First-principles data

At the r²SCAN level, a neutral missing oxygen atom (next to 2 Cd and 4 Mg) in MgCdO$_2$ (Pmmn) (32-atom supercell, elemental reference states) shows a defect formation energy of 4.77 eV. At the SevenNet-0 (machine-learned potential) level, a neutral Sc vacancy (18-fold site) in Sc2Ni12P7 (P-6) (42-atom cell, from the pure elements) shows a defect formation energy of 3.28 eV. According to r²SCAN+D4, neutral antisite cadmium on the strontium sublattice in Cs$_2$SrCdCl$_6$ (Fm-3m) (40-atom supercell, elemental reference states) (remark: doubtful: it includes the strain energy of another functional's geometry) has a defect formation energy of 4.41 eV. At the r²SCAN+SOC level, a neutral Ti vacancy in Ti2TaNbC4 (Pmmm) (32-atom cell, from the pure elements) (remark: doubtful: it includes the strain energy of another functional's geometry) shows a defect formation energy of 6.54 eV. According to HSE06, a neutral missing yttrium atom (next to 12 Si) in Y$_2$NiSi$_3$ (P6/mmm) (24-atom supercell, elemental reference states) (remark: doubtful: it includes the strain energy of another functional's geometry) has a defect formation energy of 4.61 eV. At the HSE06 level, neutral interstitial lithium in pyrite-type cadmium peroxide (24-atom simulation cell, Cd-rich chemical potentials) (remark: doubtful: it includes the strain energy of another functional's geometry) shows a defect formation energy of -0.55 eV. According to vdW-DF-cx, a neutral missing molybdenum atom (site 2 of 3) in NbMo$_3$Se$_6$Te$_2$ (P3m1) (36-atom supercell, elemental reference states) (remark: doubtful: it includes the strain energy of another functional's geometry) has a defect formation energy of 3.69 eV. According to PET-OMAD-S (machine-learned potential), neutral antisite selenium on the tungsten sublattice in TaWS$_2$Se$_2$ (P3m1) (24-atom supercell, elemental reference states) (remark: doubtful: it includes the strain energy of another functional's geometry) has a defect formation energy of 4.60 eV.